DFT results

Compound; Space group; System; Theory; Theoretical electronic band gap [eV]
Cu4 Mn1 S5; #82; -1% isotropic strain within the (001) plane; r2SCAN; 0.0